Simulation summary

F_O in tetragonal rutile SnO2 was studied in DD-RSH-CAM, where its distance from the F atom to its nearest neighbour, Sn (charge +1) equals 2.20 Å and its displacement of the F atom from the lattice site (charge +1) equals 0.02 Å.